Calculated properties

- (0001) face of ruthenium with 25% of its hcp hollows filled by oxygen in a 2×2 superstructure, Ru atom (in C9H9O3Ru; bonded to 7 C) of the adsorbed product of the step Ru(dmbd)(CO)3 → C9H9O3Ru* + H* (Ru(dmbd)(CO)3 dissociates at a C-H bond of one of the diene's methyls; dmbd = 2,3-dimethylbutadiene), surface coverage 0.99 nm⁻²: RPBE ΔSCF on r2SCAN+rVV10 geometries (remark: its lab check passed, but had no case like this; the product may have lower forms; less sure for a transition metal in a compound) ruthenium 3d5/2 electron binding energy below the Fermi level after calibration against a single experimental peak 280.84 eV, Ru 3d5/2 BE shift from the substrate signal 0.85 eV